| formula | symmetry | case | theory | remark | result |
|---|---|---|---|---|---|
| CaCo2B2N | I4/mmm | - | PBEsol | - | DOS near EF (about ±0.4 eV) 0.701 states/eV per atom; spin polarisation near the Fermi level -15.82 %; max. atomic spin moment ms 0.174 Bohr magnetons |
| TiRh2 | - | (010) film, about 12 Å thick, with Hf for the outermost Ti | PBEsol | - | mean distance to the closest neighbouring atom 2.624 angstrom; vertical distance between the top and bottom atoms 9.929 angstrom; substituent–host nearest-neighbor distance in the film 2.665 angstrom |
| Ta3W3C2N4 | P3m1 | V substituting for W (site 2 of 3), 8.33% V | rMGGAC | - | DOS near EF (about ±0.4 eV) 0.126 states/eV per atom |
| pyrite-type O₂Pb | - | (001)-oriented surface, 10.8 Å thick | PBEsol | - | CBM depth below vacuum 7.51 eV |
| CuHf₆Te₂ | - | (101̄0) thin film, around 13 Å in thickness, indices relative to the ordered structure's axes, outermost Hf exchanged for Ti | PBEsol | - | mean distance to the closest neighbouring atom 2.747 angstrom; vertical distance between the top and bottom atoms 10.94 angstrom; substituent–host nearest-neighbor distance in the film 2.723 angstrom |
| cubic AgCaH₆Rh | F4̄3m | Ir replacing Rh, 1 out of 4 | PBEsol | - | energy of substitution -0.32 eV |
| tetragonal AgAuIn₄ | P4/mmm | (101)-oriented surface, 15.1 Å thick | PBEsol | - | DOS near EF (about ±0.2 eV) 0.425 states/eV per atom |
| orthorhombic CaGa₂Pt | Cmcm | (001)-oriented surface, 10.4 Å thick | r2SCAN | - | work function 4.13 eV |
| triclinic AgBa₂HfLiS₅ | P1̄ | - | mBEEF | doubtful: it includes the strain energy of another functional's geometry | ΔEf -1.73 eV atom⁻¹ |
| cubic IrLa₂Pd | Fm3̄m | (110)-oriented surface, 7.6 Å thick | HSE06 | - | theoretical energy band gap 0.00 eV |
| tetragonal As₂Ta | I4/mmm | (110)-oriented surface, 9.6 Å thick | r²SCAN+SOC | - | DOS near EF (about ±0.2 eV) 0.318 states/eV per atom |
| rutile IrO₂ | - | Y replacing Ir, 1 out of 8 | optB88-vdW | - | DOS near EF (about ±0.4 eV) 0.529 states/eV per atom |